DFT results

We ran LDA on the (001) surface plane of rock-salt indium nitride (Fm-3m, No. 225) (t_film = 7.0 Å) (remark: doubtful) and found that its N(E) within ~0.2 eV of EF is 0.141 states/eV per atom.
When the (110) surface plane of indium antimonide-I (t_film = 9.1 Å) is calculated with RPBE, the ionization potential (IP) is 4.31 eV. As measured, it has an ionisation energy of 4.84 eV (single crystal, (110) face, 1x1 surface).
We ran PBEsol on the (100) surface plane of monoclinic S1 Te8 (C2, No. 5) (t_film = 3.7 Å) and found that its ionization potential (IP) is 4.97 eV.
When orthorhombic N2 O1 Ti2 (Cmc21, No. 36) is calculated with AM05, the CBM effective mass is 0.94 mₑ.